Formula, System, Functional, Remark, Isotropic hyperfine parameter for ⁶⁹Ga [MHz], Smallest-magnitude principal value of the ⁶⁹Ga hyperfine tensor [MHz], Intermediate-magnitude principal value of the ⁶⁹Ga hyperfine tensor [MHz], Largest-magnitude principal component of the gallium-69 hyperfine interaction [MHz]
amorphous ternary oxide containing gallium and zinc in a mole ratio of 5 to 1, "Ga atom (neighbours O at 1.88, 1.92, 2.00, 2.01 and 2.03 Å; nearest metal Ga at 2.85 Å; 4.36 Å from the defect) at an O vacancy holding two H (charge +1; as H2; the missing O was bonded to 3 Ga; nearest metals Ga at 1.7 Å, Ga at 2.6 Å, Ga at 2.8 Å, Ga at 2.9 Å and Ga at 3.4 Å)", r2SCAN, not checked against measurements; a learned potential made the glass; this method's Ga and In couplings were 30 to 70% too small in two measured radicals; the isotropic part lacks core polarization; this form is never the stable one in HSE06, 81.8, 79.3, 79.4, 86.7
low-density amorphous structure of InGaZnO4 at 4.75 grams per cubic centimetre, "Ga atom (neighbours O at 1.80, 1.86 and 1.88 Å; nearest metal Zn at 2.79 Å; 1.78 Å from the defect) with the most spin in its sphere at an O vacancy (charge +1; the missing O was bonded to 2 In and 1 Ga; nearest metals Ga at 1.8 Å, In at 2.3 Å, In at 2.6 Å, Zn at 2.7 Å and Ga at 3.1 Å)", HSE06 on r2SCAN geometries, not checked against measurements; a learned potential made the glass; this method's Ga and In couplings were 30 to 70% too small in two measured radicals; the isotropic part lacks core polarization; this form is never the stable one in HSE06, 1783, 1715, 1717, 1918